Computed values

A pair made of a sodium interstitial defect and a hafnium substitutional on silicon in alpha-quartz silica [P3221] (total spin moment of 1 μB in the 0 charge state and 0 μB in the -1 charge state) was studied in r2SCAN (remark: one charge is never the lowest (negative U); one vibration describes it poorly; such values missed their lab check), where its mean number of phonons emitted (Huang–Rhys factor) on relaxing in charge state 0 from the charge -1 geometry equals 72, its effective phonon energy at charge 0, 0/-1 configuration coordinate equals 36 meV, its effective phonon energy at charge -1, 0/-1 configuration coordinate equals 31 meV and its 0 K emission peak width (FWHM) for capture of a VBM hole by the -1 charge state equals 0.51 eV.